WMoGe4 in Cmmm, (010) surface, 12.3 Å film
functional: r2SCAN meta-GGA
D(E) averaged from about 0.2 eV below to about 0.2 eV above E<sub>F</sub>: 0.548 states/eV per atom

BaPt2GeBi in P21/m, (100) surface, 9.5 Å film
functional: r2SCAN+SOC
D(E) averaged from about 0.2 eV below to about 0.2 eV above E<sub>F</sub>: 0.515 states/eV per atom

AgAl<sub>4</sub> in I4/mmm
functional: r2SCAN meta-GGA
remark: doubtful
D(E) averaged from about 0.2 eV below to about 0.2 eV above E<sub>F</sub>: 0.305 states/eV per atom

AgCuAu<sub>2</sub>Sn<sub>2</sub>(0 1 0) slab in Cmme, 6.6 Å film
functional: r2SCAN+D3(BJ)+SOC
remark: doubtful
D(E) averaged from about 0.2 eV below to about 0.2 eV above E<sub>F</sub>: 0.311 states/eV per atom

MgCoGa<sub>2</sub>(0 1 0) slab in P2<sub>1</sub>/c, 10.7 Å film
functional: DFT (PBEsol)
D(E) averaged from about 0.2 eV below to about 0.2 eV above E<sub>F</sub>: 0.526 states/eV per atom

V<sub>4</sub>CrCo(1 1 0) slab in P4/mmm, 4.1 Å film
functional: r2SCAN meta-GGA
D(E) averaged from about 0.2 eV below to about 0.2 eV above E<sub>F</sub>: 1.652 states/eV per atom

SrMgHfPt<sub>2</sub> in I-4m2
functional: HSE06 hybrid DFT
D(E) averaged from about 0.2 eV below to about 0.2 eV above E<sub>F</sub>: 0.497 states/eV per atom

NbV<sub>2</sub>Ga<sub>2</sub>(0 0 1) slab in C2/m, 14.5 Å film
functional: vdW-DF-C09
remark: doubtful: the cells may be in different spin or electronic states, so their differences needn't come from the stated change
D(E) averaged from about 0.2 eV below to about 0.2 eV above E<sub>F</sub>: 0.900 states/eV per atom

MnIr<sub>3</sub> in P-6m2
functional: HSE06 hybrid DFT
D(E) averaged from about 0.2 eV below to about 0.2 eV above E<sub>F</sub>: 0.656 states/eV per atom
mean Fermi speed: 6.344 10⁵ m/s

Ca3RhCu in Pmmn, (100) surface, 12.6 Å film
functional: HISS
remark: doubtful
D(E) averaged from about 0.2 eV below to about 0.2 eV above E<sub>F</sub>: 0.504 states/eV per atom

Fe<sub>2</sub>CoNi<sub>4</sub>(1 1 0) slab in I4/mmm, 8.7 Å film
functional: BEEF-vdW
D(E) averaged from about 0.2 eV below to about 0.2 eV above E<sub>F</sub>: 1.302 states/eV per atom
spin polarisation of the electronic states near the Fermi level: -71.53 %
maximum atom-resolved spin moment: 2.967 μB

HfTa<sub>2</sub>Nb<sub>2</sub>(10-11) slab in R-3m, 11.7 Å film
functional: HSE06 hybrid DFT
D(E) averaged from about 0.2 eV below to about 0.2 eV above E<sub>F</sub>: 1.152 states/eV per atom